Simulation summary

Q: What does HISS give for zinc substituting for aluminum near the interface of amorphous Al2O3 on amorphous In3GaZn2O8 (z = 0.3 Å into a-In3GaZn2O8 (z = 0 at interface 1), bonding neighbors: 5 O) (remark: one site in one model; a metastable level in HSE06; involves a charge at which the stack's own anions bond to each other; not converged with the cell's size; the same calculation in HSE06 missed its lab check)?
A: The transition level above valence band of amorphous In3GaZn2O8 (+1/0) is 1.48 eV.